Formula  Space group  Case  Functional  Remark  Vacuum work function [eV]
MoVS4  -  sheet  PBEsol  -  6.00
TiNi2Cu  Pmmn  (100) surface, 8.3 Å film  optPBE-vdW  -  4.73
Mg-Au-Al compound Mg₈AuAl₂  Immm  (001) face, thickness t = 14.3 Å  BEEF-vdW  -  4.10
RuRh3  P63/mmc  (0001) surface, 4.3 Å film  r²SCAN+SOC  -  5.20
V-Mn-Zn compound VMn₂Zn  P4/mmm  (110) face, thickness t = 4.1 Å  PBEsol  doubtful  4.72
HfCrFeAl  F-43m  (110) surface, 4.3 Å film  mBEEF  doubtful  3.86
Ag2O3  Fdd2  (110) surface, 8.1 Å film  PBEsol  -  5.51
Mg-Sc-Ni compound Mg₂Sc₃Ni₂  -  thin (110)-oriented layer, slab thickness of about 11 Å, indexed in the ordered cell, Mg atoms nearest the surface replaced with Cd  r2SCAN  doubtful  3.82